First-principles data

When TiGeSi2N4O2 in P1 is calculated with DFT-PBE, the ΔE_mix vs. Cc GeSiN2O and Cc TiSiN2O is 9.092 meV atom⁻¹.